{"formula": "ordered AlSb₀.₂₅As₀.₇₅", "sg": "P4̄2m, No. 111", "case": "neutral aluminum vacancy, in-plane strain: +1.5% biaxial, plane: (001), cell size: 64 atoms, μ_i = μ_i(pure element)", "xc": "GGA-PBEsol", "defect formation energy [eV]": 3.29}
{"formula": "Ba₂TiSnO₆", "sg": "Amm2, No. 38", "case": "neutral tin vacancy, 40-atom supercell, referenced to the pure elements", "xc": "WC", "remark": "doubtful: it includes the strain energy of another functional's geometry", "defect formation energy [eV]": 9.97}
{"formula": "TaWSe4", "case": "neutral Se vacancy (next to 1 Ta and 2 W) in a sheet, 36-atom cell, from the pure elements", "xc": "GGA-PBE", "defect formation energy [eV]": 2.87}
{"formula": "ordered In₀.₈Ga₀.₂As₀.₈Sb₀.₂", "sg": "Cm, No. 8", "case": "neutral arsenic antisite on the indium site (site 2 of 4), 30-atom supercell, referenced to the pure elements", "xc": "MACE-MPA-0 (machine-learned potential)", "defect formation energy [eV]": 1.43}
{"formula": "La₂O₃", "sg": "P6/mmm, No. 191", "case": "neutral lanthanum vacancy, O-rich case, periodic cell with 30 atoms", "xc": "WC", "remark": "doubtful: it includes the strain energy of another functional's geometry", "defect formation energy [eV]": 2.52}
{"formula": "ordered In₀.₆Ga₀.₄P₀.₄As₀.₆", "sg": "R3m, No. 160", "case": "neutral gallium vacancy (next to 1 As and 3 P), 30-atom supercell, referenced to the pure elements", "xc": "PBEsol+D3(BJ)", "remark": "doubtful: it includes the strain energy of another functional's geometry", "defect formation energy [eV]": 3.08}
{"formula": "YSc₄N₅", "sg": "I4/mmm, No. 139", "case": "neutral nitrogen vacancy (next to 5 Sc and 1 Y), 50-atom supercell, referenced to the pure elements", "xc": "GGA-PBEsol", "defect formation energy [eV]": 3.24}
{"formula": "Hf₅Ga₃", "sg": "P6₃/mcm, No. 193", "case": "neutral gallium vacancy, Ga-rich case, periodic cell with 32 atoms", "xc": "MACE-MPA-0 (machine-learned potential)", "defect formation energy [eV]": 2.99}